First-principles data

Au₄Ga₄Ni₃PdPt₄ (I4mm, tetragonal) by r²SCAN+rVV10 (remark: doubtful: it includes the strain energy of another functional's geometry) -> energy of mixing ΔE_mix (reference states: PtPdAuGa and PtNiAuGa, both in space group P4mm) 11.81 meV per atom